Computed values

Q: What does HSE give for the (11-20) surface of Sc4InGaN2 (P-6m2) (8.0 Å film)?
A: The density of states N(E) averaged over approximately E$_F$ ± 0.2 eV is 0.441 states/eV per atom.

Task: estimate the LDA result for a (110) slab of MgTi$_2$Nb (No. 123) (11.7 Å slab).
Answer: density of states N(E) averaged over approximately E$_F$ ± 0.2 eV 1.396 states/eV per atom

Q: What does GGA-PBEsol give for a (100) slab of Ni$_5$Al$_3$ (No. 55) (7.4 Å slab)?
A: The density of states N(E) averaged over approximately E$_F$ ± 0.2 eV is 0.587 states/eV per atom.

Task: estimate the GGA-PBEsol result for NbAu4Ag (P4/mmm).
Answer: density of states N(E) averaged over approximately E$_F$ ± 0.2 eV 0.479 states/eV per atom

Q: What does HSE give for the (100) surface of YCuBC (P4/nmm) (7.1 Å film)?
A: The density of states N(E) averaged over approximately E$_F$ ± 0.2 eV is 0.293 states/eV per atom.

Task: estimate the optPBE-vdW result for a (110) slab of Au$_2$Al (No. 225) (17.0 Å slab).
Answer: density of states N(E) averaged over approximately E$_F$ ± 0.2 eV 0.351 states/eV per atom

Q: What does r2SCAN+SOC give for a (110) slab of SrCa$_2$Au$_3$ (No. 123) (7.7 Å slab) (remark: doubtful)?
A: The density of states N(E) averaged over approximately E$_F$ ± 0.2 eV is 0.645 states/eV per atom.

Q: What does r2SCAN-L give for a (001) slab of Ir$_2$Ni (No. 62) (15.8 Å slab)?
A: The density of states N(E) averaged over approximately E$_F$ ± 0.2 eV is 1.548 states/eV per atom.